| Formula | Space group | Case | Method | Remark | Result |
|---|---|---|---|---|---|
| ScMgRhPt | F-43m | pair: Pt Rh | a learned potential, in random cells that it relaxed and DFT didn't | - | MLFF-predicted energy of ordering for MLFF-relaxed structures not relaxed in DFT 9 meV per atom |
| KNb(BO₃)₂ | R3̄, No. 148 | - | optB86b-vdW | - | density 3.34 g/cc; energy above the convex hull of competing phases 26 meV per atom |
| YbMgS₂ (ytterbium magnesium sulfide) | P3m1, No. 156 | - | DFT (r2SCAN) | - | magnetization M 0.0 μ_B/atom |
| Ti₃VC₄ (titanium vanadium carbide) | Pm3̄m, No. 221 | - | DFT (r2SCAN) | - | magnetization M 0.0 μ_B/atom |
| BiTh2N2 | I4/mmm | - | r2SCAN+rVV10 | - | magnetization M 0.0 μ_B/atom |
| KReO₃ (potassium rhenium oxide) | Pm3̄m, No. 221 | - | DFT (r2SCAN) | - | average volume per atom 12 Å³/atom |
| CsSrBiO3 | P63mc | - | DFT (r2SCAN) | - | density 6.20 g/cc; energy above the convex hull of competing phases 38 meV per atom; energy of cohesion 4.16 eV atom⁻¹ |
| LiMgCdIn intermetallic | I4̄m2, No. 119 | - | DFT (r2SCAN) | - | ΔHf -0.2 eV atom⁻¹ |
| YPtGa intermetallic | Pnma, No. 62 | - | DFT (r2SCAN) | - | magnetization M 0.0 μ_B/atom |
| NaBiS₂ (sodium bismuth disulfide) | R3̄m, No. 166 | - | DFT (r2SCAN) | without LO-TO splitting | highest optical phonon frequency at Γ 257 cm^-1 |
| GaAlO₃ (gallium aluminum oxide) | R3̄c, No. 167 | - | a calculation of effective masses (r2SCAN on HSE06's structure, without spin-orbit coupling) | - | effective hole mass mh* along the direction of smallest mass 0.49 m₀; hole effective mass in the heaviest direction 8.02 m₀; energy separation between the highest and second-highest valence bands at the VBM k-point 0.41 eV; minimum energy separation to the next conduction band for states near the CBM 4.33 eV; closest approach in energy of the top valence band to the next lower band around the VBM 0.26 eV |
| Pb₂GeF₆ | P31m, No. 157 | - | DFT (r2SCAN) | - | magnetization M 0.0 μ_B/atom |